Simulation summary

Si0.5Ge0.5(100), with OH on each dimer's Si and H on its Ge, on alternate sides of the row, reaction MoCl5 → MoCl4* + Cl* (opening one of the surface's Si-Ge bonds), 1.22 nm² cell, gas at 10 Pa by transition-state theory on HSE06-D3(BJ)//r²SCAN+rVV10 (remark: r2SCAN+rVV10 missed its lab check on sticking probabilities; its electronic state is in doubt; one random arrangement of the alloy; with estimated vibrations) -> log10 of the rate constant of the reaction from the adsorbed state in s⁻¹ (250 °C) 4.4
amorphous Si2N2O (1.7 NH2/nm², 3.4 OH/nm², 3.4 NH/nm²), reaction N-H* + Ru(dmbd)(CO)3 → N-Ru(CO)3(dmbd·H)* (Ru(dmbd)(CO)3 = tricarbonyl(2,3-dimethylbutadiene)ruthenium), surface cell area 1.18 nm², p = 10 Pa by transition-state theory on ωB97M-V//r²SCAN+rVV10 (remark: r2SCAN+rVV10 missed its lab check on sticking probabilities; a lower path may exist; its edge-sharing tetrahedra may be unusually reactive; one patch of a glass that a learned potential made; the slab has a lower form; with estimated vibrations) -> log10 of the rate constant of the reaction from the adsorbed state in s⁻¹ (250 °C) -6.3
bare copper(111), reaction Ru(EtCp)2 → Ru(EtCp)* + EtCp* (Ru(EtCp)2 = bis(ethylcyclopentadienyl)ruthenium) at a full inhibitor layer of p-toluidine (bound by toluidine → C7H8N* + ½ H2; 4.0 per nm²), surface cell area 1.48 nm², p = 10 Pa by transition-state theory on rev-vdW-DF2//r²SCAN+rVV10 (remark: not checked against measurements; a surface atom is drawn up, over an unknown barrier; from a constrained structure, not a true saddle; the inhibitors move aside, over an unknown barrier; with estimated vibrations) -> log10 of the rate constant of the reaction from the adsorbed state in s⁻¹ (250 °C) -23.6
amorphous Si3N4, surface groups: 4.3 NH2/nm² + 4.3 NH/nm², reaction Ir(MeCp)(chd) → Ir(MeCp)* + chd (Ir(MeCp)(chd) = (1,3-cyclohexadiene)(methylcyclopentadienyl)iridium), surface cell area 1.16 nm², p = 10 Pa by transition-state theory on optB88-vdW//r²SCAN+rVV10 (remark: r2SCAN+rVV10 missed its lab check on sticking probabilities; a higher saddle may lie on the way; a lower path may exist; its edge-sharing tetrahedra may be unusually reactive; one patch of a glass that a learned potential made; the saddle covers only part of the step; the slab has a lower form; with estimated vibrations) -> log10 of the rate constant of the reaction from the adsorbed state in s⁻¹ (250 °C) -15.5
NH2- and H-passivated Si(100)-(2×1) with one of each on every dimer and the NH2 groups lined up on a single side of the row, reaction [C4H9S]* + Ru(EtCp)2 → EtCp* + [C4H9S]Ru(EtCp) (Ru(EtCp)2 = bis(ethylcyclopentadienyl)ruthenium) at a full inhibitor layer of butanethiol (bound by BuSH + NH2* → C4H9S* + NH3; 3.4 per nm²), less one molecule per cell,, surface cell area 1.18 nm², p = 10 Pa by transition-state theory on rev-vdW-DF2//r²SCAN+rVV10 (remark: not checked against measurements; a higher saddle may lie on the way; crowded by its periodic images; from a constrained structure, not a true saddle; with estimated vibrations) -> log10 of the rate constant of the reaction from the adsorbed state in s⁻¹ (250 °C) -24.9
bare ruthenium(0001), reaction Ru(tmm)(CO)3 → Ru(tmm)(CO)2* + CO* (Ru(tmm)(CO)3 = tricarbonyl(trimethylenemethane)ruthenium) at a full inhibitor layer of butyltrihydroxysilane (bound by Si(nBu)(OH)3 → SiC4H11O3* + ½ H2; 5.1 per nm²), surface cell area 1.57 nm², p = 10 Pa by transition-state theory on optB88-vdW//r²SCAN+rVV10 (remark: not checked against measurements; a structure isn't fully relaxed; from a constrained structure, not a true saddle; the inhibitors move aside, over an unknown barrier; with estimated vibrations) -> log10 of the rate constant of the reaction from the adsorbed state in s⁻¹ (250 °C) -43.6
bare molybdenum(110), reaction MoF6 → MoF5* + F* at a full inhibitor layer of acetic acid (bound by AcOH → C2H3O* + O* + ½ H2; 3.9 per nm²), surface cell area 1.54 nm², p = 10 Pa by transition-state theory on rev-vdW-DF2//r²SCAN+rVV10 (remark: not checked against measurements; from a constrained structure, not a true saddle; the adsorbed precursor is ionized, so this holds only at about one per cell; with estimated vibrations) -> log10 of the rate constant of the reaction from the adsorbed state in s⁻¹ (400 °C) 10.2
Mo native oxide, modeled as a-MoO3 with 4.1 OH/nm², reaction Mo(MeCp)(CO)2(NO) → Mo(CO)2(NO)* + MeCp* (Mo(MeCp)(CO)2(NO) = dicarbonyl(methylcyclopentadienyl)(nitrosyl)molybdenum), surface cell area 1.46 nm², p = 10 Pa by transition-state theory on HSE06-D3(BJ)//r²SCAN+rVV10 (remark: r2SCAN+rVV10 missed its lab check on sticking probabilities; a lower path may exist; a structure isn't fully relaxed; one patch of a glass that a learned potential made; the saddle may be that of another motion; with estimated vibrations) -> log10 of the rate constant of the reaction from the adsorbed state in s⁻¹ (250 °C) -10.7
methylated amorphous SiO2 (a model of SiOCH), with 2.8 Si-CH3 and 1.4 OH per nm², carrying the product of O-H* + CoCp(CO)2 → O-Co(CO)2* + CpH, reaction Co(CO)2* + H2 → CoH(CO)2* + H* (with that H on an atom that held the fragment), surface cell area 1.45 nm², p = 10 Pa by transition-state theory on HSE06-D3(BJ)//r²SCAN+rVV10 (remark: not checked against measurements; one patch of a glass that a learned potential made; the slab may have a lower form; with estimated vibrations) -> log10 of the rate constant of the reaction from the adsorbed state in s⁻¹ (250 °C) 8.8
amorphous HfO2 with 6.7 OH per nm², reaction Hf(NMe2)4 → HfC8H24N4(H)* (in which the surface's O-H bond parts, with what it took from the surface in brackets; Hf(NMe2)4 = tetrakis(dimethylamido)hafnium) at a full inhibitor layer of (dimethylamino)dimethyl(3,3,3-trifluoropropyl)silane (bound by SiMe2(C2H4CF3)(NMe2) + H* → SiC5H10F3* + C2H7N; 1.7 per nm²), less one molecule per cell,, 1.19 nm² cell, gas at 10 Pa by transition-state theory on rev-vdW-DF2//r²SCAN+rVV10 (remark: not checked against measurements; one patch of a glass that a learned potential made; with estimated vibrations) -> log10 of the rate constant of the reaction from the adsorbed state in s⁻¹ (250 °C) 9.1
bare W(110), reaction HfCp(NMe2)3 → C11H22HfN3* + H* (by C-H scission; HfCp(NMe2)3 = (cyclopentadienyl)tris(dimethylamido)hafnium) at a full inhibitor layer of octylphosphonic acid (bound by OctPO3H2 → PC8H18O3* + ½ H2; 5.4 per nm²), 1.48 nm² cell, gas at 10 Pa by transition-state theory on rev-vdW-DF2//r²SCAN+rVV10 (remark: not checked against measurements; a surface atom is drawn up, over an unknown barrier; from a constrained structure, not a true saddle; with estimated vibrations) -> log10 of the rate constant of the reaction from the adsorbed state in s⁻¹ (250 °C) -101.3
bare cubic TaN(100), distorted, reaction Ru(EtCp)(dmpd) → C14H19Ru* + H* (by C-H scission, with the H going to the surface's N; Ru(EtCp)(dmpd) = (2,4-dimethylpentadienyl)(ethylcyclopentadienyl)ruthenium), 1.54 nm² cell, gas at 10 Pa by transition-state theory on optB88-vdW//r²SCAN+rVV10 (remark: r2SCAN+rVV10 missed its lab check on sticking probabilities; a higher saddle may lie on the way; a structure isn't fully relaxed; crowded by its periodic images; its electronic state is in doubt; the adsorbed molecule has a nearly broken bond; the ideal slab's distortion is peculiar to this cell; with estimated vibrations) -> log10 of the rate constant of the reaction from the adsorbed state in s⁻¹ (250 °C) -3.5
non-crystalline RuO2 skin on Ru(0001) carrying 3.8 OH groups per nm² (native oxide of ruthenium, modelled), reaction O-H* + Ru(tmm)(CO)3 → O-Ru(CO)3(tmm·H)* (Ru(tmm)(CO)3 = tricarbonyl(trimethylenemethane)ruthenium) at a full inhibitor layer of pyridine (bound by pyridine → pyridine*; 1.9 per nm²), surface cell area 1.57 nm², p = 10 Pa by transition-state theory on optB88-vdW//r²SCAN+rVV10 (remark: not checked against measurements; its electronic state is in doubt; one patch of a glass that a learned potential made; the reference layer relaxed to a lower form; with estimated vibrations) -> log10 of the rate constant of the reaction from the adsorbed state in s⁻¹ (250 °C) -1.6
bare platinum(111), reaction HfCl4 → HfCl3* + Cl* at a full inhibitor layer of butylphosphonic acid (bound by BuPO3H2 → PC4H10O3* + ½ H2; 4.8 per nm²), surface cell area 1.67 nm², p = 10 Pa by transition-state theory on optB88-vdW//r²SCAN+rVV10 (remark: not checked against measurements; from a constrained structure, not a true saddle; the inhibitors move aside, over an unknown barrier; with estimated vibrations) -> log10 of the rate constant of the reaction from the adsorbed state in s⁻¹ (250 °C) -11.9
a-TiO2 (4.1 OH/nm²) bearing O-MoO2(acac)* formed by O-H* + MoO2(acac)2 → O-MoO2(acac)* + Hacac, reaction MoO2(acac)* + H2 → MoHO(OH)(acac)*, surface cell area 1.46 nm², p = 10 Pa by transition-state theory on ωB97M-V//r²SCAN+rVV10 (remark: not checked against measurements; one patch of a glass that a learned potential made; the precursor's own reaction is doubtful; with estimated vibrations) -> log10 of the rate constant of the reaction from the adsorbed state in s⁻¹ (250 °C) -8.2
clean (100) surface of TiN, reaction [C6H5O3P]H* + MoCl5 → [C6H5O3P]MoCl4* + HCl at a full inhibitor layer of phenylphosphonic acid (bound by PhPO3H2 → PC6H6O3* + ½ H2; 4.5 per nm²), surface cell area 1.78 nm², p = 10 Pa by transition-state theory on rev-vdW-DF2//r²SCAN+rVV10 (remark: not checked against measurements; each molecule is taken to wait as the bound ion; from a constrained structure, not a true saddle; the adsorbed precursor is ionized, so this holds only at about one per cell; with estimated vibrations) -> log10 of the rate constant of the reaction from the adsorbed state in s⁻¹ (400 °C) -15.8